Calculated properties

Formula  Theory  log10 of the forward rate constant in s⁻¹ at 200 °C  log10 of the forward rate constant in s⁻¹ at 300 °C  log10 of the forward rate constant in s⁻¹ at 400 °C
SiCl2CH2CHCH2(ads) → SiClCH2CHCH2(ads) + Cl(ads) on CoSi2(110) with mixed Co/Si termination  harmonic transition-state theory on RPBE//rev-vdW-DF2  11.1  11.4  11.6